Calculations on BaCaCr2O6 in P4/mmm (spins alternating (001) planes) with DFT-PBEsol yield a density of states within about 0.2 eV of the Fermi energy of 0.564 states/eV per atom, a highest spin moment of any atom of 1.380 Bohr magnetons and a total energy with respect to the ferromagnetically initialized calculation of -104.5 meV per Cr atom.

With DFT-PBEsol, we obtain for rhombohedral cobalt palladium silicide Co3PdSi4 in R3 (4 GPa) a density of states within about 0.2 eV of the Fermi energy of 0.415 states/eV per atom.

With DFT-PBEsol, we obtain for hexagonal scandium cobalt silicide ScCo4Si in P-6m2 (under biaxial strain of +1.2% in the (0001) plane) a density of states within about 0.2 eV of the Fermi energy of 1.180 states/eV per atom, a spin polarisation in the vicinity of the Fermi level of -61.65 % and a highest spin moment of any atom of 1.434 Bohr magnetons.

Calculations on orthorhombic tungsten tantalum silicide WTa3Si4 in Pmm2 with DFT-PBEsol yield a density of states within about 0.2 eV of the Fermi energy of 0.448 states/eV per atom.

With DFT-PBE, we obtain for monoclinic ordered Ta0.5Nb0.5W in P2/m (uniaxial strain ∥ [100]: -3%, transverse dimensions constant) a density of states within about 0.2 eV of the Fermi energy of 0.624 states/eV per atom.

With RPBE, we obtain for hexagonal Cu-Sn compound CuSn in P6/mmm a density of states within about 0.2 eV of the Fermi energy of 0.430 states/eV per atom.

With DFT-r2SCAN, we obtain for tetragonal Co-Ir-Al compound CoIrAl2 in P4/mmm a density of states within about 0.2 eV of the Fermi energy of 0.227 states/eV per atom, a ⟨v_F⟩ of 6.143 10⁵ m/s, a spin polarisation in the vicinity of the Fermi level of 39.95 % and a highest spin moment of any atom of 0.680 Bohr magnetons.

Calculations on VMo3P4 in Pmm2 (+3% uniaxial strain along [001], other dimensions held) with DFT-PBE yield a density of states within about 0.2 eV of the Fermi energy of 0.590 states/eV per atom, an E_strained − E_unstrained of 11.72 meV atom⁻¹ and a uniaxial tensile stress (negative in compression) of 8.617 GPa.

Calculations on a 2D slab of tantalum tungsten telluride TaWTe4 with DFT-PBE yield a density of states within about 0.2 eV of the Fermi energy of 0.663 states/eV per atom.

Calculations on TaWSi4 in C2/m (+1.5% uniaxial strain along [100]) with BLYP yield a density of states within about 0.2 eV of the Fermi energy of 0.251 states/eV per atom.

With DFT-PBEsol, we obtain for rhombohedral Zr5CN4 in R-3m (under biaxial strain of -0.8% in the (10-10) plane) a density of states within about 0.2 eV of the Fermi energy of 0.319 states/eV per atom, an E_strained − E_unstrained of 2.365 meV atom⁻¹ and an average in-plane normal stress (+ tensile, − compressive) of -4.018 GPa.

With DFT (LDA), we obtain for Nb3Mo3C4 in P4mm a density of states within about 0.2 eV of the Fermi energy of 0.488 states/eV per atom.